First-principles data

With PBEsol, we obtain for ordered Hf0.5Zr1.5N(010) in Amm2 (film thickness 15.2 Å) a workfunction of 3.36 eV.

Calculations on a (010) film of CoPt3Ni3 (about 7 Å thick (on the ordered crystal's own axes), with Au for the outermost Pt) with HSEsol yield a workfunction of 4.82 eV.

With r²SCAN, we obtain for the (100) surface of SbTeSe in C2/m (6.3 Å film) a workfunction of 5.41 eV.

Calculations on an isolated sheet of WMo2ReSe8 in Pm (2 monolayers) with r2SCAN+D3(BJ)-ATM yield a workfunction of 3.92 eV.

With HSE06, we obtain for a thin film exposing the (001) face of La8PdSn2 (thickness t ≈ 13 Å (ordered-cell indices)) a workfunction of 3.05 eV.

Calculations on VMo4(010) in C2/m (film thickness 6.6 Å) with r²SCAN yield a workfunction of 4.75 eV.

With LDA, we obtain for the (10-10) surface of Mg4Rh2Ag3 in P-3m1 (7.7 Å film) a workfunction of 3.80 eV.

With AM05, we obtain for SrNiCu2Ga4(10-10) in R-3m (film thickness 3.6 Å) a workfunction of 3.71 eV.

With HISS, we obtain for Nb2Ru3In(110) in P4/mmm (film thickness 9.0 Å) a workfunction of 4.67 eV.

Calculations on a thin film exposing the (100) face of HfZrCoAs (ca. 10 Å thick, in the ordered crystal's own setting, outermost As sites occupied by Sb) with PBEsol yield a workfunction of 4.20 eV.

With vdW-DF-cx, we obtain for marcasite-type PtBi2(010) (film thickness 10.2 Å) a workfunction of 4.10 eV.

Calculations on a thin film exposing the (11-20) face of BaMgAu2 (ca. 14 Å thick, in the ordered crystal's own setting, outermost Au sites occupied by Pd) with r²SCAN yield a workfunction of 2.95 eV.